| compound | system | method | remark | result |
|---|---|---|---|---|
| gas-phase dissociative electron attachment e⁻ + Cp → C5H4⁻ (SMILES [C]1C=CC=C1) + H | parent molecule: cyclopentadienyl radical | CCSD(T)//ωB97X-D3(BJ) | not checked against measurements | thermochemical threshold at 0 K 3.07 eV |
| amorphous HfO2 with 6.7 OH/nm² | reaction O-H* + HfCl4 → O-HfCl3* + HCl at a full inhibitor layer of acetylacetone (enol) (bound by Hacac + OH* → C5H7O2* + H2O; 3.3 per nm²), 1.19 nm² surface unit cell | rev-vdW-DF2//r2SCAN+rVV10 | not checked against measurements; one patch of a glass that a learned potential made; the top may be a constrained point on the way into the layer | E_TS − E(separated reactants) 0.47 eV; ΔE_TS = E_TS(with inhibitor) − E_TS(without inhibitor), best site on each surface 1.78 eV |